DFT results

| Formula | Symmetry | Case | Functional | Result |
|---|---|---|---|---|
| NaGaSe₂ | Ibam | - | HSE06+D3 | volume 23 Å³/atom |
| Hf₃C₂Sb | P6₃/mmc | - | r²SCAN+rVV10 | density of states within about 0.4 eV of the Fermi level 0.322 states/eV per atom |
| LuInSe₂ | R3m | - | PET-OMAD-S (machine-learned potential) | formation energy -1.1 eV/atom |
| ScAlCl₆ | - | two-dimensional structure, +1.5% biaxial strain in its plane | DFT-HSE06 | theoretical band gap 5.3 eV |
| Hg₃Zn₅S₆Se₂ | P3m1 | +0.8% biaxial strain in the (0001) plane | optPBE-vdW | energy relative to the unstrained cell 0.778 meV/atom; mean in-plane stress, positive in tension 0.724 GPa |
| Pt₅CuP | P4/mmm | +1.5% biaxial strain in the (001) plane | DFT-HSE06 | theoretical band gap 0.0 eV |
| chalcopyrite MgSiP₂ | - | -4.5% uniaxial strain along [110], other dimensions held | MS-B86bl | hole mass (harmonic mean over directions) 0.414 m_e |
| MnCo₄Ga₃ | P4/mmm | - | DFT-r2SCAN | density of states within about 0.2 eV of the Fermi level 0.367 states/eV per atom; spin polarisation near the Fermi level 25.36 %; largest spin moment on one atom 3.085 μB |